DFT results

With hybrid DFT (HSE06), we obtain for Nb_Ta in Ta2Ti3C4 (space group C2/m, monoclinic) (1 in 6) a N(E) within ~0.4 eV of EF of 0.261 states/eV per atom.
With DFT (r2SCAN), we obtain for V_Ga⁰ (next to 1 N) in Ga3N2P (space group P3m1, trigonal) (24-atom cell) a N(E) within ~0.4 eV of EF of 0.176 states/eV per atom.
With OFR2, we obtain for Sn3Al2Zn3N8 (space group Pm, monoclinic) a N(E) within ~0.4 eV of EF of 0.109 states/eV per atom.
Calculations on Zn2Rh2NbHf7 (space group P4mm, tetragonal) (middle pair) with hybrid DFT (HSE06) yield a N(E) within ~0.4 eV of EF of 0.486 states/eV per atom.